Simulation summary

| compound | space group | measured | functional | remark | heat of formation [eV atom⁻¹] |
|---|---|---|---|---|---|
| Cr₄C₃N | Pm-3m, cubic | - | PET-OMat-S (machine-learned potential) | not the ground state | 0.0 |
| HfTiCoSi₂ | I-4m2, tetragonal | - | PBE | - | -0.5 |
| In₂GaAlSb₄ | Cm, monoclinic | - | PBEsol | - | -0.1 |
| VPt₂Se₆ | C2/m, monoclinic | - | LDA | doubtful: it includes the strain energy of another functional's geometry | -0.4 |
| rhombohedral BiAlO3 | R3c | - | PW91 | doubtful: it includes the strain energy of another functional's geometry | -2.1 |
| LaIn₆ | P4/nbm, tetragonal | - | PBEsol | - | -0.3 |
| geikielite (MgTiO₃) | R-3, rhombohedral | formation enthalpy -1573 kJ/mol (geikielite, rhombohedral, 298 K) | rev-vdW-DF2 | doubtful: it includes the strain energy of another functional's geometry | -3.2 |
| CaSbBr | Fdd2 | - | PET-MAD-S 1.6 (machine-learned potential) | - | -1.0 |
| zinc-blende ZnS | F-43m, cubic | formation enthalpy -205.98 kJ/mol, or -1.0674 eV/atom (298 K, more stable of two crystalline forms) | LDA | - | -0.9 |
| InGa2P2As | Imm2 | - | PBEsol | - | -0.3 |
| SiSn | Fm-3m, cubic | - | WC | - | 0.3 |
| Cd4SSe3 | P4/mmm | - | rev-vdW-DF2 | - | -0.5 |